Computed values

Task: estimate the DFT (PBEsol) result for ordered Hf1.5Ti0.5AlC (P-3m1) (P-3m1 ordered phase, 0% dissimilar pairs).
Answer: volume 15.6 Å³/atom

Task: estimate the r2SCAN+rVV10 result for Al3B4N7 (Cm).
Answer: calculated band gap 3.38 eV

Q: What does MACE-MPA-0 (machine-learned potential) give for HfNb3WC5 (R3m) (-1% equibiaxial strain in (0001))?
A: The volume is 11.3 Å³/atom.

Q: What does PBE+U give for NaGdSi2O6 (P-1)?
A: The lattice constant a is 5.572 Å, the lattice constant b is 9.526 Å and the lattice constant c is 9.864 Å.

Q: What does DFT (PBEsol) give for ordered Ga0.2Al0.8P (Cm)?
A: The calculated smallest direct gap is 1.934 eV.

Task: estimate the DFT (PBEsol) result for BaCaRuO4 (I4mm).
Answer: formation energy -2.13 eV/atom

Task: estimate the DFT (PBEsol) result for ordered Si0.5Sn0.5 (R3m).
Answer: density of states within about 0.2 eV of the Fermi level 0.113 states/eV per atom

Q: What does DFT-LDA give for cubic BiAlO3?
A: The energy relative to the R3c structure is 26.51 meV/atom.

Q: What does DFT (PBE) give for LaGaAl2O6 (R3)?
A: The formation energy is -2.69 eV/atom.

Q: What does HSE06@PBE give for YAlO3 (R-3c)?
A: The calculated band gap is 7.03 eV.

Q: What does SevenNet-l3i5+D3(BJ) (machine-learned potential) give for ordered SrZr0.5Ti0.5O3 (Pmm2)?
A: The volume is 13.5 Å³/atom.

Task: estimate the PET-MAD-S 1.6 (machine-learned potential) result for Hf4CN3 (R-3m).
Answer: energy relative to the C2/m (form 1) structure 7.03 meV/atom

Q: What does MACE-MPA-0 (machine-learned potential) give for ordered Cd0.5Zn0.5Ga2O4 (F-43m)?
A: The lowest optical phonon at the zone centre (negative if imaginary) is 119.6 cm⁻¹.

Task: estimate the DFT (PBEsol) result for Ti8Mo4CN3 (P-3m1) (at 12 gigapascals).
Answer: density of states within about 0.4 eV of the Fermi level 0.816 states/eV per atom

Task: estimate the vdW-DF result for Ag5In3Sb4 (Pmm2) (+3.6% shear deformation between [001] and [010]).
Answer: calculated band gap 0.00 eV

Task: estimate the PBE+D3(BJ) result for NbReS2Se2 (P-6m2).
Answer: volume 19.2 Å³/atom

Q: What does PET-OMAD-S (machine-learned potential) give for InBGaAl2P5 (R3m)?
A: The lowest optical phonon at the zone centre (negative if imaginary) is 46.24 cm⁻¹.

Task: estimate the DFT (PBEsol) result for ZrTiN (Pmn2_1).
Answer: density of states within about 0.2 eV of the Fermi level 0.506 states/eV per atom

Q: What does DFT (PBEsol) give for LaZnFeO4 (R3m) (on the lattice of LuZnFeO4)?
A: The density of states within about 0.2 eV of the Fermi level is 0.552 states/eV per atom, the spin polarisation near the Fermi level is -83.15 % and the largest spin moment on one atom is 2.560 μB.

Q: What does DFT-LDA give for TaVO5 (Pm) (on the lattice of TaNbO5) (remark: doubtful)?
A: The hole mass (harmonic mean over directions) is 2.506 m_e.

Task: estimate the vdW-DF-C09 result for ordered Mg0.5Zn0.5O (P3m1) (P3m1 ordered phase, 50% dissimilar pairs) (remark: doubtful: it includes the strain energy of another functional's geometry).
Answer: energy relative to the P3m1 order with 33% unlike pairs -2.671 meV/atom

Q: What does PET-OMat-S (machine-learned potential) give for In3Al2N2Sb3 (Imm2) (remark: without LO-TO splitting)?
A: The highest zone-center phonon is 711 cm-1.

Q: What does DFT (PBEsol) give for NaMgBO3 (C2/c) (remark: without LO-TO splitting)?
A: The highest zone-center phonon is 1247 cm-1.

Task: estimate the revPBE result for Au3Ag3Sn2 (Pmm2) (at 5 gigapascals).
Answer: density of states within about 0.2 eV of the Fermi level 0.298 states/eV per atom

Q: What does DFT (r2SCAN) give for SrCaTi2O6 (P4mm) (+3.6% biaxial strain in the (001) plane, other dimensions held) (remark: doubtful)?
A: The hole mass (harmonic mean over directions) is 1.296 m_e.

Task: estimate the vdW-DF-cx result for Cd2SSe (P-4m2) (+3% biaxial strain in the (001) plane).
Answer: volume 27.5 Å³/atom

Q: What does DFT (PBE) give for KSnClI2 (P4/mmm) (at 4 gigapascals)?
A: The calculated band gap is 0.00 eV.

Task: estimate the PET-OMat-S (machine-learned potential) result for α-tungsten diphosphide (-1.5% equibiaxial strain in (001)).
Answer: energy relative to the unstrained cell 6.205 meV/atom and mean in-plane stress, positive in tension -4.397 GPa

Task: estimate the SCAN result for diiron arsenide (Fe2As) (P4/nmm) (antiferromagnetic order between adjacent (100) planes).
Answer: magnetic moment 0.00 μB/atom

Q: What does PET-MAD-S 1.6 (machine-learned potential) give for ordered In0.25Ga0.5Al0.25As (Pm)?
A: The volume is 24.1 Å³/atom.

Task: estimate the SCAN result for MnCoS (F-43m) (at 6 gigapascals).
Answer: density of states within about 0.2 eV of the Fermi level 0.599 states/eV per atom, mean Fermi velocity 2.740 10⁵ m/s, spin polarisation near the Fermi level 100 % and largest spin moment on one atom 3.555 μB

Q: What does GW (G₀W₀@PBEsol) give for ordered MgS0.5Se0.5 (P-4m2) (biaxially strained by +3.6% in the (001) plane, cell otherwise fixed)?
A: The calculated band gap is 3.92 eV.